Relaxed structures from a DFT study of a recoiling Al atom in AlF3; α-AlF3 structure, bonded to 6 F, 176-atom cell at 0 K, 22° from pointing at a bonded neighbour, on a line that passes 0.5 Å from the F atom 4.1 Å ahead

They can include metastable forms, forms that only their symmetry keeps from distorting, and reference structures, such as a clean host or a free molecule. Many lattices were held, and may come from another functional. Learned potentials proposed many of the starting structures, and made any amorphous part.

A supercell after a recoil (44 Al and 132 F atoms), relaxed in r2SCAN:
176
Lattice="-7.2661 9.7886 4.1584 -4.8441 -11.1869 4.1584 2.422 4.1951 12.4751" pbc="T T T"
F -0.867 -1.286 0.946
Al -2.526 -1.165 2.3
F -4.239 4.294 2.971
F -3.696 -6.558 3.117
F -1.821 0.179 3.106
F -3.749 1.797 3.085
F -1.315 2.565 3.092
F -1.461 -2.266 3.154
F -3.92 -1.517 3.208
Al -4.724 5.624 4.098
Al -4.815 -2.753 4.207
Al -2.323 1.569 4.178
F -5.749 4.407 4.862
F -2.494 -5.387 5.032
F -5.209 7.084 5.03
F -3.293 0.38 5.147
F -5.63 1.236 5.092
F -7.566 2.914 5.053
F -3.308 5.361 5.143
F -5.125 -9.759 5.195
F -5.725 -7.27 5.18
F -5.733 -3.898 5.164
F -3.35 -2.988 5.226
F -5.271 -1.328 5.196
F -0.899 1.25 5.243
F -2.809 2.913 5.182
F -7.896 5.55 5.316
Al -4.693 -8.286 6.234
Al -7.166 -4.17 6.235
Al -4.796 0.115 6.181
Al 0.171 0.153 6.175
Al -2.292 4.334 6.212
Al -2.358 -4.097 6.285
Al -6.886 4.385 6.402
F -5.601 5.448 6.879
F -8.548 3.718 6.996
F -3.807 -4.597 7.095
F -6.25 -0.141 7.134
F -6.248 7.977 7.14
F -6.238 -5.338 7.196
F -8.644 -4.438 7.197
F -6.701 -2.755 7.204
F -3.807 -0.996 7.184
F -4.219 1.461 7.238
F -6.147 3.018 7.239
F -3.682 3.914 7.246
F -1.83 5.685 7.244
F -4.292 -6.949 7.303
F -8.55 -1.064 7.254
F -1.249 -0.358 7.256
F -9.138 1.388 7.295
F 0.561 1.474 7.287
F -1.307 3.195 7.252
F -3.77 7.343 7.257
F -2.249 -2.81 7.679
F -7.583 5.512 7.85
Al -11.91 -1.264 8.228
Al -2.444 -1.174 8.212
Al -9.465 2.876 8.25
Al -4.781 -5.495 8.337
Al -7.011 -1.371 8.335
Al -4.702 2.88 8.258
Al 0.123 2.921 8.258
Al -7.199 7.097 8.405
F -5.535 -1.417 9.149
F -5.227 -4.15 9.194
F -2.871 0.206 9.226
F -7.513 8.682 9.176
F -5.71 -6.693 9.33
F -3.24 -5.839 9.298
F -8.129 -2.414 9.33
F -10.607 -1.7 9.323
F -7.59 0.065 9.305
F -5.608 1.76 9.333
F -0.872 1.801 9.304
F -8.043 2.544 9.296
F -3.259 2.695 9.326
F -5.192 4.26 9.304
F -3.261 5.98 9.302
F -5.724 6.782 9.339
F -10.531 1.889 9.353
F -0.321 4.234 9.386
F -5.653 10.277 9.365
F -1.426 -1.653 9.65
F -8.198 6.533 9.851
Al -7.059 1.399 10.319
Al -2.341 1.607 10.313
Al -4.69 5.668 10.293
Al -9.541 -2.806 10.353
F -6.012 0.304 11.347
F -1.378 0.444 11.284
F -6.125 8.796 11.334
F -3.711 -7.227 11.381
F -9.216 -1.379 11.407
F -10.968 0.396 11.395
F -8.495 1.12 11.369
F -3.707 1.258 11.421
F -6.643 2.816 11.381
F -1.783 2.899 11.43
F -8.565 4.577 11.395
F -3.731 4.558 11.377
F -6.125 5.336 11.384
F -1.317 5.366 11.45
F -4.269 7.056 11.386
F -3.69 9.615 11.398
F -3.661 -3.986 11.54
F -1.305 -3.054 11.511
F -6.257 -2.849 11.535
F -3.337 -1.183 11.524
F 1.064 4.518 11.537
Al -1.582 -1.257 11.577
Al -4.678 8.494 12.349
Al -7.067 -4.033 12.378
Al -9.505 0.079 12.406
Al -4.634 0.059 12.439
Al -7.111 4.216 12.373
Al -2.328 4.293 12.438
Al -2.391 -4.305 12.555
Al 1.096 1.288 12.952
F -1.117 -1.078 13.279
F -5.607 -1.067 13.422
F -8.049 -0.263 13.407
F -9.929 1.486 13.448
F -5.162 1.485 13.448
F -7.625 5.678 13.421
F -0.889 7.311 13.44
F -5.787 7.433 13.39
F -3.312 8.151 13.442
F -5.181 9.874 13.42
F -5.669 12.373 13.427
F -5.68 -4.465 13.52
F -8.068 3.191 13.471
F -3.244 3.164 13.489
F -5.674 3.989 13.454
F -0.853 4.013 13.534
F -2.782 5.656 13.479
F -7.649 -2.772 13.589
F -2.759 -2.807 13.609
F -0.432 1.572 13.627
F -3.212 -5.406 13.661
F -3.322 -0.157 13.659
Al -4.632 11.282 14.361
Al -7.08 -1.347 14.454
Al -9.537 2.892 14.493
Al -4.709 2.873 14.508
Al -7.018 6.889 14.478
Al -2.311 7.072 14.496
Al -4.743 -5.529 14.561
Al -2.342 -1.347 14.621
F -7 8.39 15.399
F -6.164 11.016 15.444
F -6.126 -2.421 15.54
F -6.623 0.083 15.468
F -8.547 1.755 15.529
F -6.154 2.601 15.516
F -6.144 5.871 15.534
F -3.773 6.745 15.457
F -3.799 10.2 15.504
F -4.297 12.652 15.518
F -4.248 -4.146 15.593
F -3.738 -1.63 15.647
F -1.814 0.11 15.579
F -3.778 1.751 15.571
F -9.001 4.201 15.601
F -4.24 4.266 15.556
Al -7.079 1.468 16.53
Al -4.74 -2.747 16.627
Al -4.678 5.702 16.617
F -5.233 -1.363 17.636
F -8.056 0.35 17.555
F -5.672 1.124 17.581
F -7.533 2.832 17.626
F -5.647 4.586 17.639
F -8.107 5.306 17.648
Al -7.054 4.223 18.678
F -8.56 3.949 19.666

A supercell after a recoil (44 Al and 132 F atoms), relaxed in r2SCAN:
176
Lattice="-7.2661 9.7886 4.1584 -4.8441 -11.1869 4.1584 2.422 4.1951 12.4751" pbc="T T T"
F -1.523 -0.651 1.347
Al -2.956 2.502 2.416
F -2.53 -4.49 3.446
F -1.971 -2.019 3.446
F -4.401 -2.776 3.459
F -4.952 -0.289 3.493
F -0.101 -0.303 3.461
F -1.975 1.411 3.456
F -4.385 2.186 3.454
F -2.529 3.907 3.457
F -4.45 5.597 3.525
Al -5.39 -7.288 4.511
Al -2.971 -3.09 4.504
Al -5.381 1.126 4.51
Al -0.532 1.111 4.495
Al -2.943 5.298 4.513
F -3.94 -7.601 5.531
F -5.811 -5.878 5.544
F -3.946 -4.168 5.549
F -1.521 -3.402 5.51
F -3.416 -1.667 5.51
F -1.533 0.052 5.533
F -0.975 2.509 5.527
F -5.834 2.561 5.514
F -8.277 6.669 5.491
F -6.356 -8.374 5.568
F -6.358 -3.381 5.573
F -6.364 0.058 5.565
F -3.953 0.831 5.556
F -3.894 4.181 5.578
F -6.223 5.055 5.598
F -6.378 8.393 5.56
Al -5.372 -4.484 6.606
Al -7.774 -0.295 6.631
Al -2.961 -0.28 6.57
Al -5.322 3.883 6.621
Al -0.537 3.887 6.58
Al -7.807 8.094 6.589
F -1.948 -1.369 7.533
F -2.058 3.578 7.53
F -4.402 -8.999 7.609
F -4.403 -5.576 7.645
F -6.839 -4.801 7.608
F -1.963 -4.845 7.552
F -4.371 -0.603 7.629
F -7.335 1.119 7.642
F -2.523 1.117 7.635
F -4.463 2.73 7.631
F -9.214 2.837 7.589
F -6.813 3.61 7.586
F -6.814 6.97 7.584
F -4.405 7.771 7.604
F -9.836 -3.115 7.671
F -4.914 -3.093 7.652
F -6.764 -1.357 7.666
F -9.212 -0.627 7.662
F 0.406 2.742 7.654
F -4.865 5.271 7.652
Al -0.551 -1.746 8.608
Al -3.016 2.539 8.619
Al -2.947 -5.845 8.697
Al -10.222 -1.689 8.694
Al -5.305 -1.701 8.72
Al -7.797 2.517 8.656
Al -5.37 6.689 8.658
F -1.56 -3.01 9.289
F -0.983 -0.175 9.495
F -1.552 2.374 9.639
F -6.359 5.567 9.641
F -6.336 -6.189 9.683
F -8.23 -4.498 9.712
F -3.327 -4.475 9.707
F -6.342 -2.77 9.729
F -8.787 -2.025 9.718
F -3.838 -1.952 9.731
F -10.659 -0.296 9.729
F -5.769 -0.282 9.74
F -8.788 1.44 9.703
F -3.909 1.459 9.744
F -6.352 2.211 9.686
F -8.24 3.911 9.665
F -3.446 3.953 9.651
F -3.953 6.422 9.729
F -5.84 8.093 9.667
F -6.363 10.58 9.691
F -3.924 -6.969 9.752
F 0.879 1.374 9.804
F -1.524 5.668 9.752
Al -0.722 1.194 10.551
Al -7.792 5.302 10.717
Al -2.966 5.312 10.742
Al -5.388 9.475 10.731
Al -7.778 -3.098 10.76
Al -2.687 -2.936 10.796
Al -10.218 1.125 10.756
Al -5.388 1.139 10.76
F -1.262 -1.871 11.191
F -4.421 -3.643 11.616
F -7.25 6.723 11.648
F -1.931 0.617 11.687
F 0.438 4.893 11.744
F -6.857 -4.194 11.829
F -1.927 -4.234 11.798
F -7.361 -1.687 11.795
F -9.239 0.028 11.795
F -6.842 0.818 11.776
F -0.166 2.339 11.81
F -9.802 2.509 11.804
F -4.942 2.555 11.768
F -6.816 4.221 11.777
F -1.984 4.163 11.758
F -4.394 4.998 11.789
F -2.527 6.668 11.833
F -4.415 8.382 11.788
F -6.809 9.163 11.75
F -4.955 10.861 11.813
F -5 -6.011 11.877
F -4.428 0.141 11.864
F -3.215 -1.878 12.202
Al -5.348 -4.492 12.792
Al -7.801 -0.288 12.832
Al -5.393 3.914 12.831
Al -0.553 3.873 12.813
Al -2.983 8.084 12.834
Al -5.393 12.269 12.822
Al -3.021 -0.31 12.889
F -5.704 -3.035 13.821
F -1.508 -0.61 13.823
F -3.321 1.208 13.785
F -0.964 5.304 13.83
F -6.397 7.776 13.841
F -3.406 -7.33 13.876
F -3.93 -4.836 13.864
F -0.959 -3.105 13.875
F -8.794 -1.383 13.873
F -6.38 -0.598 13.888
F -8.246 1.094 13.886
F -6.35 2.803 13.878
F -1.51 2.854 13.906
F -8.752 3.575 13.856
F -3.953 3.63 13.887
F -5.848 5.305 13.863
F -3.973 7.043 13.905
F -1.535 7.787 13.864
F -3.408 9.496 13.881
F -3.938 -1.106 14.211
Al -2.955 -5.908 14.899
Al -0.563 -1.696 14.89
Al -7.801 2.496 14.915
Al -2.969 2.528 14.917
Al -5.423 6.697 14.897
Al -2.979 10.887 14.927
Al -5.409 -1.683 14.963
F -6.875 -2.048 15.914
F -1.982 -2.025 15.925
F -4.404 2.143 15.927
F -9.26 2.167 15.94
F -4.369 5.668 15.939
F -5.058 8.193 15.923
F -4.497 10.56 15.936
F -2.546 -4.511 15.954
F -4.434 -2.804 15.993
F -6.836 1.418 15.992
F -7.334 3.866 15.973
F -6.727 6.309 16.013
F -5.066 -0.342 16.115
Al -5.397 1.116 17.037
Al -7.788 5.271 17.005
Al -5.199 9.461 17.128
F -8.821 0.767 18.044
F -6.373 8.466 17.968
F -6.384 0.06 18.122
F -5.804 2.517 18.06
F -8.77 4.178 18.052
F -6.368 4.967 18.078
F -9.237 2.812 20.127
